Simulation summary

## Ti8Ta6Al (R-3)
EAM (force field) results
remark: without LO-TO splitting
highest Γ-point phonon frequency: 282 cm-1

## Au2BaO2 (I41/amd), neutral vacancy on the O sublattice (V_O), 30-atom cell
HSE06 results
average outward displacement of the defect's nearest neighbors: -0.179 Å
largest displacement magnitude among host-lattice atoms: 0.316 Å

## PtRhSr4 (C2/c)
SevenNet-l3i5 (machine-learned potential) results
polycrystalline shear modulus in the Voigt-Reuss-Hill approximation: 10.64 GPa
Hill-averaged Young's modulus: 28.15 GPa
Hill-averaged Poisson ratio: 0.324
vL (polycrystal): 2.759 km/s
isotropic aggregate VS: 1.409 km/s
ΘD (elastic): 145.8 K

## Al4Pt3TiY2 (P-4m2), neutral Al-on-Pt antisite defect (Al_Pt) (8-fold site), 30-atom cell, from the pure elements
vdW-DF2 results
remark: doubtful: it includes the strain energy of another functional's geometry
defect formation enthalpy ΔHf: 1.57 eV

## AlGa5As6 (P31m), neutral vacancy on the Ga sublattice (V_Ga) (site 1 of 2), 36-atom cell
PBEsol results
calculated largest gap near EF: 0.520 eV
calculated energy separation between the highest filled and lowest empty states: 0.000 eV

## MoTa7 (P2/m), Ta-site Nb (Nb_Ta) (site 2 of 4), 1 in 28
rev-vdW-DF2 results
remark: doubtful: it includes the strain energy of another functional's geometry
substitution energy E_sub: 0.03 eV

## Ir4ZrCaSi4 (P4/mmm)
r2SCAN results
DOS near EF (about ±0.4 eV): 0.282 states/eV per atom

## MoNb4Ge3(101) surface (I4/mcm), 9.0 Å film
r2SCAN results
mean nearest-neighbor separation: 2.621 Å
height difference between the highest and lowest nuclei in the film: 7.559 Å
min. internuclear distance: 2.499 Å

## Cd6S5Se (P1), S-site Cl (Cl_S) (site 2 of 3), 1 in 15
r2SCAN results
lattice parameter a: 5.950 Å
b-axis length: 7.298 Å
unit-cell parameter c: 8.428 Å
average of the 4 shortest interatomic distances from the doping site: 2.794 Å
change in cell volume per atom: 1.754 %

## BH3S (Pmc21), Se substituting for S, 1 in 12
rVV10 results
remark: doubtful: the cell isn't fully relaxed
calculated largest gap near EF: 4.406 eV
calculated energy separation between the highest filled and lowest empty states: 4.406 eV

## HgIn6Te4(110) surface (P-1), 8.1 Å film
MACE-MPA-0 (machine-learned potential) results
surface formation energy: 0.12 J m-2

## SnClBr (Pnma), neutral native Cl interstitial (Cl_i), 24-atom cell
TASK results
remark: doubtful
total magnetic moment per cell: 0.333 Bohr magnetons
maximum local spin moment: 0.086 Bohr magnetons

## CdI2-type TiTe2, Ti-site Ta (Ta_Ti), 1 in 9
r²SCAN+D3(BJ) results
substitution energy E_sub: 1.31 eV

## CuBaSbSe3 (P-1), Sb-site Mg (Mg_Sb), 1 in 6
HSE06 results
remark: doubtful: it includes the strain energy of another functional's geometry
substitution energy E_sub: -2.14 eV

## Ga4NP2As (P-4m2), As-site Si (Si_As), 1 in 4
PBEsol results
remark: doubtful
total magnetic moment per cell: 0.259 Bohr magnetons
maximum local spin moment: 0.055 Bohr magnetons

## Zn2MgN2 (P-3m1)
PET-OMat-S (machine-learned potential) results
volume: 11.2 Å3/atom

## AgMgBa(100) surface (I4/mmm), 9.4 Å film
PBEsol+D3(BJ) results
remark: doubtful: it includes the strain energy of another functional's geometry
surface formation energy: 0.78 J m-2

## YB4 (P4/mbm), Y-site In (In_Y), 1 in 8
HSEsol results
DOS near EF (about ±0.4 eV): 0.105 states/eV per atom

## In4CdMgO8 (C2/m), neutral native O interstitial (O_i), 28-atom cell, from the pure elements
PBEsol results
defect formation enthalpy ΔHf: 1.40 eV

## Cu2PdHf2(100) surface (P4/mbm), 13.6 Å film
LDA results
calculated Eg: 0.00 eV

## Al3Ba2 (P-1), neutral vacancy on the Al sublattice (V_Al) (site 1 of 2), 30-atom cell, Ba-rich
PET-MAD-S 1.6 (machine-learned potential) results
defect formation enthalpy ΔHf: 0.61 eV

## SnGe14Si (R3m), neutral Cu interstitial, 48-atom cell, from the pure elements
HSE06 results
defect formation enthalpy ΔHf: 1.77 eV

## RbO2(010) surface (C2/c), 4.5 Å film
r²SCAN+D3(BJ) results
work function: 3.52 eV

## AuZn (P213), (001) surface, 10.0 Å film
r2SCAN results
DOS near EF (about ±0.2 eV): 0.282 states/eV per atom